Calculations on brittle cleavage along a (101̄0) sheet of Al solutes occupying Ga lattice sites in GaN (gallium nitride) (P6₃mc, no. 186) (WZ phase, Al coverage of the plane 1.51 nm⁻² = 1 per 4 primitive surface cells, cell charge q = 0, interlayer distance at the cut 1.84 Å, both surfaces Ga–N terminated) with r²SCAN (remark: on a k-mesh that may miss the band edges) yield a calculated band gap (at a rigid opening of 0.25 Å) of 2.19 eV, a calculated band gap (at a rigid opening of 0.45 Å) of 1.99 eV, a calculated band gap (at a rigid opening of 0.65 Å) of 1.78 eV, a calculated band gap (at a rigid opening of 0.9 Å) of 1.51 eV, a calculated band gap (at a rigid opening of 1.4 Å) of 1.07 eV and a calculated band gap (at a rigid opening of 2.2 Å) of 0.75 eV.